First-principles data

When the coincidence interface of Ru(0001) with Ti-terminated TiN(111) (commensurate 16:13 interface supercell, rotated 13.9°, TiN strained 0.3%/0.3%) is calculated with PBEsol (remark: not checked against measurements; an idealized interface), the work of cleaving inside the Ru, leaving its interfacial layer attached is 5.46 J/m^2.

We ran PBEsol on the coincidence interface of Ru(0001) with Ta-terminated WC-type TaN(0001) (commensurate 16:13 interface supercell, rotated 13.9°, TaN strained 2.2%/2.2%) (remark: not checked against measurements; an idealized interface) and found that its work of cleaving inside the Ru, leaving its interfacial layer attached is 5.30 J/m^2.